Computed values

Compound; Space group; Functional; Magnetic moment [μB/atom]
cesium gallium fluoride (CsGaF₄); P4/mmm; r2SCAN; 0.00